compound, symmetry, case, method, remark, result
Ti6Ga2O, Fm-3m, -, r2SCAN, -, calculated HOMO-LUMO energy gap ΔEHL 0.130 eV
Ga4In3AsSb6, P1, "neutral vacant antimony site (VSb) (site 2 of 6), 28-atom supercell", WC, -, calculated HOMO-LUMO energy gap ΔEHL 0.000 eV
Al5As3Se3, Pm, "neutral native arsenic interstitial (As_{i}), 33-atom supercell", HSE06, -, calculated HOMO-LUMO energy gap ΔEHL 0.769 eV; total spin magnetic moment of the cell 1 Bohr magnetons; largest on-site spin moment 0.295 Bohr magnetons
Bi2Sb4S2Te7, P3m1, "neutral vacant bismuth site (VBi) (next to 6 Te), 45-atom supercell", mBEEF, -, calculated HOMO-LUMO energy gap ΔEHL 0.000 eV
AlGa7P2Sb6, R3m, "substitutional tin on the gallium site (SnGa) (site 1 of 7), x_Sn = 3.57%", BEEF-vdW, -, calculated HOMO-LUMO energy gap ΔEHL 0.000 eV
VNbTa2N4, P-6m2, "substitutional manganese on the vanadium site (Mn_{V}), site fraction 1/4", PBEsol, "doubtful: the moment doesn't fit the electron count, so bands are partly filled on this k-mesh", calculated HOMO-LUMO energy gap ΔEHL 0.000 eV
OsRuTe4, P2/m, "neutral native osmium interstitial (Os_{i}), 24-atom supercell", r2SCAN, -, calculated HOMO-LUMO energy gap ΔEHL 0.000 eV
ZnHgSe2, P-4m2, "neutral interstitial oxygen atom (O_{i}), 32-atom supercell", LDA, -, calculated HOMO-LUMO energy gap ΔEHL 0.000 eV
scheelite-type MoSrO4, -, "substitutional hydrogen on the oxygen site (HO), x_H = 2.5%", HISS, -, calculated HOMO-LUMO energy gap ΔEHL 3.145 eV; total spin magnetic moment of the cell 1 Bohr magnetons
Cu2ZnSiSSe3, P1, "neutral Cu-on-Se antisite (site 2 of 2), 40-atom cell", HSE06, -, calculated HOMO-LUMO energy gap ΔEHL 0.000 eV
AuLi7N2, Cmmm, "neutral vacant nitrogen site (VN), 40-atom supercell", optB86b-vdW, -, calculated HOMO-LUMO energy gap ΔEHL 0.000 eV
SnSiGe2, C222, "neutral vacant tin site (VSn) (site 2 of 2), 24-atom supercell", HSE06, -, calculated HOMO-LUMO energy gap ΔEHL 0.000 eV